| Crystal | Space group | Theory | Remark | Result | lab value |
|---|---|---|---|---|---|
| ZnAl2SnO6 | P-3m1 | PBE+D3(BJ) | doubtful | elastic modulus C44 42.35 GPa; Poisson's ratio from the Hill-averaged bulk and shear moduli 0.251 | - |
| InGa4AlAs6 | P3m1 | PET-OMat-S (machine-learned potential) | - | elastic modulus C44 28.93 GPa | - |
| B1 hafnium nitride | - | optB88-vdW | - | elastic modulus C44 112.9 GPa; Poisson's ratio from the Hill-averaged bulk and shear moduli 0.262; vL (polycrystal) 5.922 km s⁻¹; transverse acoustic velocity vT in polycrystalline form 3.365 km s⁻¹; Debye characteristic temperature from elastic data 490.0 K | C44 150 GPa (rock salt), Poisson's ratio 0.25 (cubic), Debye temperature 291 K (NaCl type, 298 K, diffraction, X-ray Debye-Waller factors) |
| WS3 (tungsten trisulfide) | Pm-3m | r2SCAN | - | elastic modulus C44 24.31 GPa; Poisson's ratio from the Hill-averaged bulk and shear moduli 0.312; vL (polycrystal) 5.904 km s⁻¹; transverse acoustic velocity vT in polycrystalline form 3.087 km s⁻¹; Debye characteristic temperature from elastic data 350.0 K | - |
| Zn2GeTe3 | P3m1 | LDA | - | elastic modulus C44 -117.7 GPa | - |
| SrLi4CTe | R3m | PET-MAD-S 1.6 (machine-learned potential) | - | elastic modulus C44 14.86 GPa | - |
| HfZrWN3 | P3m1 | MACE-MPA-0 (machine-learned potential) | - | elastic modulus C44 127.8 GPa; Poisson's ratio from the Hill-averaged bulk and shear moduli 0.335; vL (polycrystal) 5.785 km s⁻¹; transverse acoustic velocity vT in polycrystalline form 2.882 km s⁻¹; Debye characteristic temperature from elastic data 426.8 K | - |
| Cu2GaScO4 | P-3m1 | SevenNet-0 (machine-learned potential) | - | elastic modulus C44 15.74 GPa | - |
| bcc tantalum | - | PBE | - | elastic modulus C44 78.94 GPa | C44 83 GPa (single crystal) |
| B2 RuTi | Pm-3m | PBEsol | - | elastic modulus C44 93.88 GPa; Poisson's ratio from the Hill-averaged bulk and shear moduli 0.286; vL (polycrystal) 6.680 km s⁻¹; transverse acoustic velocity vT in polycrystalline form 3.657 km s⁻¹; Debye characteristic temperature from elastic data 502.3 K | - |
| PbSi5N8 | I-4 | PET-OMat-S (machine-learned potential) | - | elastic modulus C44 139.7 GPa; Poisson's ratio from the Hill-averaged bulk and shear moduli 0.277; vL (polycrystal) 8.518 km s⁻¹; transverse acoustic velocity vT in polycrystalline form 4.729 km s⁻¹; Debye characteristic temperature from elastic data 706.7 K | - |
| CaYSbS | P4/mmm | SevenNet-0 (machine-learned potential) | - | elastic modulus C44 18.18 GPa | - |